DFT (r2SCAN) predicts that CaCo2SiSb (I4mm) (-2.4% biaxial strain in the (001) plane) has a lowest ω_opt(Γ) (< 0 if imaginary) of 159.9 cm^-1. SevenNet-l3i5 (machine-learned potential) gives tetragonal EuAg2Zn2 (I4/mmm, #139) a lowest ω_opt(Γ) (< 0 if imaginary) of 67.83 cm^-1. DFT (PBEsol) predicts that cubic K2PdH6 (Fm-3m, #225) (remark: doubtful) has a directionally averaged hole effective mass (harmonic mean) of 2.548 m_0. PET-OMAD-S (machine-learned potential) gives rhombohedral ordered HgSe0.25Te0.75 (R3m, #160) a formation energy from the elements of -0.14 eV per atom. TPSSh gives tetragonal ordered Cd0.5Hg0.5Te (P-4m2, #115) (2 + 2 superlattice) a calculated energy gap of 0.58 eV. CHGNet 0.3.0 (machine-learned potential) predicts that trigonal Mo4W5 (P-3m1, #164) (+4.5% shear strain between [1-100] and [0001]) (remark: without LO-TO splitting) has a highest phonon wavenumber at q = 0 (without LO–TO splitting) of 142 cm^-1. DFT (PBEsol) predicts that orthorhombic HfNb2Mo3 (Amm2, #38) (remark: without LO-TO splitting) has a highest phonon wavenumber at q = 0 (without LO–TO splitting) of 236 cm^-1. DFT (r2SCAN) predicts that orthorhombic ZrSc2Pt3Pd3In3 (Imm2, #44) has a maximum distance from Pt to its first-shell neighbors of 2.857 Å. DFT (PBEsol) predicts that Ta2Cu3IrAl2 (P4mm) has an elastic stiffness constant C33 of 232.2 GPa, an elastic stiffness constant C44 of 132.8 GPa, a ν (Hill average) of 0.291, a longitudinal acoustic velocity (polycrystalline average) of 5.085 km s⁻¹, a transverse acoustic velocity vT in polycrystalline form of 2.762 km s⁻¹ and a Debye temperature derived from elastic moduli of 381.9 K. DFT (r2SCAN) gives tetragonal Co2NiAl3 (P4/mmm, #123) a volume per atom of 11.4 Å³ per atom. DFT (r2SCAN) gives orthorhombic Zr2MnVPt4 (Cmmm, #65) a lowest ω_opt(Γ) (< 0 if imaginary) of 79.59 cm^-1. DFT (PBEsol) gives orthorhombic VMoIrCu (Pmmm, #47) an intrinsic resistivity at 300 K of 17.9 micro-ohm cm.